Computed values

* GdUH<sub>2</sub>I<sub>4</sub> (space group P-6m2, No. 187): r²SCAN+rVV10 electron density of states mass 1.1 m_e, effective density of conduction states at 300 K 3e+19 per cm³, distance to the next conduction band of its spin 0.07 eV, distance to the conduction bottom of the other spin 0.14 eV, hole mass 9.1 m_e, hole density of states mass 4.9 m_e